effective-mass theory with HSE06 parameters gives GaP subjected to +0.6% strain with Be impurities at a density of 1×10¹³ cm⁻³ an RMS radius of 2.50 nm.

effective-mass theory with HSE06 parameters predicts that Ga-doped Si (2×10¹³ cm⁻³) under +0.38% strain has an RMS radius of 2.42 nm.